SiO2 (amorphous, 4.1 surface OH per nm²), C atom (in a molecule with no bond to the surface; bonded to 3 H and C; one of 4 alike) of intact adsorbed Si(OEt)4, areal coverage of 0.69 per square nanometer by HSE06 ΔSCF on r²SCAN+rVV10 geometries (remark: its lab check passed, but had no case like this; one small patch, and a learned potential made the glass; the surface is metastable, as it has a lower form) → C 1s core ionization energy (relative to the vacuum level of the surface with no adsorbate, calibrated using one experimental peak) 290.43 eV